Simulation summary

We ran HSE06@PBE on Ag₃AsSe₃ (R3c) and found that its calculated lowest direct band-gap energy E_dir is 1.790 eV.
We ran DFT-HSE06 on MgPbHg2Te4 (I-42m) (on the lattice of MgCdHg2Te4) and found that its calculated lowest direct band-gap energy E_dir is 1.700 eV.